PBE0 run on Ti2LaKO6 in P4/mmm finished: theoretical band gap = 4.1 eV
MACE-MPA-0 (machine-learned potential) run on NiAuO2 in P63/mmc, uniaxially strained by +3% along [1-100] finished: energy relative to the unstrained cell = 3.279 meV/atom, uniaxial stress, positive in tension = 3.049 GPa
PBEsol run on NbKH3 in Pm-3m, biaxially strained by -2% in the (111) plane finished: theoretical band gap = 0.0 eV
PET-OMat-S (machine-learned potential) run on FeBi2ScO6 in R3, biaxially strained by +2.4% in the (0001) plane, cell otherwise fixed finished: energy relative to the unstrained cell = 13.49 meV/atom, mean in-plane stress, positive in tension = 6.147 GPa
LDA run on Mn2OSeI2 in Pmm2 finished: magnetic moment = 1.3 μB/atom
MACE-MPA-0 (machine-learned potential) run on Ga2AlInSb4 in Cm (remark: without LO-TO splitting) finished: highest zone-center phonon = 286 cm-1
PET-OMAD-S (machine-learned potential) run on BeLa3PS4 in P-43m, -2% biaxial strain in the (001) plane finished: volume = 24 Å³/atom
PW91 run on L21 Fe2TaAl (remark: doubtful: it includes the strain energy of another functional's geometry) finished: formation energy = -0.4 eV/atom